DFT-HSE06 predicts that interstitial H in amorphous InGaZnO4 (mean over sites) (remark: a learned potential made the glass; not checked against measurements) has a minimum one-hop energy barrier, proton to another O atom, q = +1 of 0.69 eV. DFT-HSE06 predicts that interstitial hydrogen in amorphous indium gallium zinc oxide (In:Ga:Zn = 3:1:2) (mean over 4 sites with 1×In + 1×Ga around each) (remark: a learned potential made the glass; not checked against measurements; in r2SCAN it would probably ionise first at some sites) has a lowest barrier for a single H hop between metal atoms, charge state -1 of 0.69 eV. DFT-HSE06 gives a single H substituting for one O in amorphous In–Zn oxide of composition In:Zn = 5:1 (mean of the values at the individual sites) (remark: a learned potential made the glass; not checked against measurements; only 10 of 21 sites gave a value; in r2SCAN it would probably ionise first at most sites) a lowest barrier for a single H hop between metal atoms, charge state +1 of 1.53 eV.